Formula, Symmetry, Case, Method, Energy relative to the unstrained structure [meV atom⁻¹], Uniaxial stress (tension positive) [GPa]
Al3InP2As2, "Pmm2, No. 25", -1.6% uniaxial strain along [100], MACE-MPA-0 (machine-learned potential), 1.925, -1.656